Simulation summary

Calculations on CuScTe2 (P3m1) with r2SCAN+rVV10 yield a shear modulus G of 26.3 GPa, an E of 69.3 GPa, a Poisson ratio (ν) of 0.32, a density ρ of 5.91 g cm⁻³, a bulk modulus of elasticity of 62.4 GPa and an A_U of 0.36.